Simulation summary

According to GFN1-xTB (tight binding), GeSi2 (Cm) has a V/N of 22.8 Å3/atom.